Simulation summary

crystal & system & method & remark & total energy per atom referenced to zero strain [meV per atom] & tension-positive uniaxial stress [GPa] \\
\hline
zircon-type ytterbium arsenate & +3% strain along [001], no Poisson relaxation & DFT-PBEsol & 4f levels left out & 10.94 & 9.280 \\